{"compound": "Zn2TeS", "space_group": "R3m", "method": "r2SCAN+rVV10", "κ_L along the highest-κ direction at 300 K (r2SCAN, BTE) [W/(m K)]": 10.84}
{"compound": "CaMg2P2", "space_group": "P-3m1, No. 164", "method": "DFT-r2SCAN", "κ_L along the highest-κ direction at 300 K (r2SCAN, BTE) [W/(m K)]": 8.64}
{"compound": "Cd2GeSe4", "space_group": "I-4, No. 82", "method": "r2SCAN+rVV10", "κ_L along the highest-κ direction at 300 K (r2SCAN, BTE) [W/(m K)]": 4.12}
{"compound": "Cu2InBSe4", "space_group": "I-4, No. 82", "method": "r2SCAN+rVV10", "κ_L along the highest-κ direction at 300 K (r2SCAN, BTE) [W/(m K)]": 3.74}
{"compound": "Zn2VN3", "space_group": "Cmc21", "method": "DFT-r2SCAN", "κ_L along the highest-κ direction at 300 K (r2SCAN, BTE) [W/(m K)]": 28.62}
{"compound": "Ra4Bi2O", "space_group": "I4mm, No. 107", "method": "r2SCAN+rVV10", "κ_L along the highest-κ direction at 300 K (r2SCAN, BTE) [W/(m K)]": 1.07}
{"compound": "Mg4Te3S", "space_group": "Pmm2", "method": "r2SCAN+rVV10", "κ_L along the highest-κ direction at 300 K (r2SCAN, BTE) [W/(m K)]": 9.53, "isotope effect P = κ_pure/κ_nat − 1 on the lattice thermal conductivity at 300 K in vdW-corrected r2SCAN [%]": 4.5}
{"compound": "InSiS3", "space_group": "R-3", "system": "temperature: 300", "method": "r2SCAN+rVV10", "κ_L along the highest-κ direction at 300 K (r2SCAN, BTE) [W/(m K)]": 6.66, "isotropic average of the lattice thermal conductivity tensor at 300 K without isotopic disorder (phonon Boltzmann equation, r2SCAN meta-GGA) [W/(m K)]": 5.21, "r2SCAN BTE 4ph share of heat-carrying phonon scattering at T = 300 K [%]": 5.7, "phonon mean free path at which the normalized cumulative κ_L reaches 0.5 (BTE with r2SCAN, T = 300 K) [nm]": 87.4, "BTE-calculated LTC along the a axis at 300 K using r2SCAN [W/(m K)]": 6.66, "b-axis κ_l at T = 300 K obtained by solving the BTE with the r²SCAN functional [W/(m K)]": 6.66}
{"compound": "CuMg2GaS4", "space_group": "Pmn21, No. 31", "system": "temperature: 300", "method": "DFT-r2SCAN", "κ_L along the highest-κ direction at 300 K (r2SCAN, BTE) [W/(m K)]": 5.83, "isotropic average of the lattice thermal conductivity tensor at 300 K without isotopic disorder (phonon Boltzmann equation, r2SCAN meta-GGA) [W/(m K)]": 5.60, "r2SCAN BTE 4ph share of heat-carrying phonon scattering at T = 300 K [%]": 12.0, "phonon mean free path at which the normalized cumulative κ_L reaches 0.5 (BTE with r2SCAN, T = 300 K) [nm]": 110.8, "BTE-calculated LTC along the a axis at 300 K using r2SCAN [W/(m K)]": 5.78, "b-axis κ_l at T = 300 K obtained by solving the BTE with the r²SCAN functional [W/(m K)]": 5.06}
{"compound": "Al4SiO8", "space_group": "C2/m, No. 12", "method": "DFT-r2SCAN", "κ_L along the highest-κ direction at 300 K (r2SCAN, BTE) [W/(m K)]": 41.48}
{"compound": "Zn2GeSiN4", "space_group": "P21", "method": "DFT-r2SCAN", "κ_L along the highest-κ direction at 300 K (r2SCAN, BTE) [W/(m K)]": 53.29}
{"compound": "inverse spinel Zn2SnO4", "space_group": "Imma, No. 74", "method": "DFT-r2SCAN", "κ_L along the highest-κ direction at 300 K (r2SCAN, BTE) [W/(m K)]": 14.96}
{"compound": "ZnAlSbTe", "space_group": "R3m, No. 160", "method": "r2SCAN+rVV10", "κ_L along the highest-κ direction at 300 K (r2SCAN, BTE) [W/(m K)]": 16.85}
{"compound": "Cu2HgSiTe3S", "space_group": "Cm", "method": "r2SCAN+rVV10", "κ_L along the highest-κ direction at 300 K (r2SCAN, BTE) [W/(m K)]": 1.48}
{"compound": "RbTlTiO3", "space_group": "Cmcm", "method": "r2SCAN+rVV10", "κ_L along the highest-κ direction at 300 K (r2SCAN, BTE) [W/(m K)]": 2.88}
{"compound": "orthorhombic InS", "method": "r2SCAN+rVV10", "κ_L along the highest-κ direction at 300 K (r2SCAN, BTE) [W/(m K)]": 8.44}